DFT results

compound; space group; system; method; remark; result
InGaZnO4; P2/m; complex formed by Hf at the In position and Zn on the Ga site, ordered mixed crystal; PBE0; -; charge-state transition level (0/1+) referenced to the VBM 0.76 eV
Na3BP2; P21/c; Be at the B position; r2SCAN with HSE06 band edges; further charges may be stable; "zero-phonon transition energy for electron capture by the q = 0 defect 1.88 eV; lattice relaxation energy for electron capture by the 0 charge state 0.37 eV; mean phonon energy ħω for electron capture at q = 0 31 meV; Huang–Rhys factor (lower bound) for electron capture in the 0 charge state 12.2; classical barrier for nonradiative electron capture in the 0 charge state 1.52 eV; luminescence band maximum for radiative capture of an electron by the defect with charge 0 1.51 eV"